trilithium bismuthide, (0001)-oriented film, approximately 8 Å thick; HSE03; electron affinity (EA) 2.02 eV